## amorphous HfO₂ on an amorphous SiO₂ substrate, O atom (bonded to 2 Si at 1.71 to 1.77 Å and 1 Hf at 2.13 Å; 1.5 Å from the defect's centre; 0.7 Å into the amorphous SiO2 from the interface) at an O vacancy (charge +2; 0.3 Å into the amorphous HfO2 from the interface) in a stack
r2SCAN ΔSCF on HSE06 geometries results
remark: atoms' shifts narrowly missed their lab check; one small model of the interface; includes a wider rearrangement of the stack; atoms move off their sites
core-level O 1s binding-energy shift (relative to the same atom without the defect): 3.45 eV